Calculated properties

crystal	space group	case	theory	remark	result
monoclinic Bi$_2$VSbO$_8$	No. 13	2/2 superlattice	WC	doubtful	average electron effective mass 1.03 mₑ
monoclinic TiTaCN	No. 12	-	DFT (LDA)	-	average DOS within approximately ±0.4 eV of the Fermi level 0.373 states/eV per atom
Hf4AgHgN2	P-3m1	2 + 2 superlattice	PET-OMAD-S (machine-learned potential)	-	Voigt–Reuss–Hill shear modulus 64.40 GPa; aggregate Young's modulus Y (VRH) 168.9 GPa; Voigt-Reuss-Hill Poisson ratio ν$_{VRH}$ 0.312; v$_L$ (polycrystal) 4.137 km/s; polycrystalline shear wave velocity 2.163 km/s; Debye temperature (elastic) 286.9 K
rhombohedral PtWSe$_4$	No. 166	2/2 superlattice	DFT-HSE06	-	calculated band gap E$_g$ 0.00 eV
trigonal HfNbSeSTe$_2$	No. 156	1/1 superlattice	LAK	-	calculated band gap E$_g$ 0.00 eV
orthorhombic Co$_4$ZrTiSi$_4$	No. 59	2/2 superlattice	PET-OMat-S (machine-learned potential)	-	bulk modulus B$_0$ 173 GPa
hexagonal TiNbIr$_2$SiGe	No. 187	2/2 superlattice	DFT-PBEsol	-	C$_{44}$ 80.57 GPa; Voigt-Reuss-Hill Poisson ratio ν$_{VRH}$ 0.320; v$_L$ (polycrystal) 5.543 km/s; polycrystalline shear wave velocity 2.854 km/s; Debye temperature (elastic) 388.7 K
tetragonal HfTiIr$_2$	No. 123	1/1 superlattice	PBEsol+DMFT	-	calculated band gap E$_g$ 0.00 eV
orthorhombic VPd$_2$	No. 71	-	HSEsol+SOC	-	average DOS within approximately ±0.4 eV of the Fermi level 0.586 states/eV per atom
orthorhombic Ni$_2$Pd$_2$Si	No. 65	1/1 superlattice	SOGGA	-	formation energy -0.31 eV atom⁻¹
LuGe	Cmcm	-	N12	-	mean atomic volume 20.4 Å^3/atom
tetragonal Hf$_2$Ru	No. 123	-	DFT-r2SCAN	-	formation energy -0.56 eV atom⁻¹